Simulation summary

- CuFeO2 in P3221: hybrid DFT (HSE06) calculated lowest direct bandgap 2.05 eV, density 4.53 g/cm3, E_hull (compound itself excluded from the hull) 116 meV/atom; vs lab value: CuFeO2 (delafossite, R-3m): density = 5.41 g/cm³
- Al2S6TaZn in I41md, #109: r2SCAN+rVV10 calculated lowest direct bandgap 0.55 eV
- Bi2O3 in P212121: hybrid DFT (HSE06) calculated lowest direct bandgap 3.32 eV; vs lab value: Bi2O3 (β, tetragonal, P-421c): band gap = 2.58 eV
- CuCrO(AsO4) in C2/c: DFT (r2SCAN) calculated lowest direct bandgap 1.04 eV
- MoSe3Y in C2/m, #12: r2SCAN+rVV10 calculated lowest direct bandgap 0.78 eV
- C9S in C2/m, #12: hybrid DFT (HSE06) calculated lowest direct bandgap 1.14 eV
- KNO3 phase IV in Pnma, #62: DFT (r2SCAN) calculated lowest direct bandgap 3.97 eV
- Fe3O14P4Zn in P21/c, #14: r2SCAN+U calculated lowest direct bandgap 2.59 eV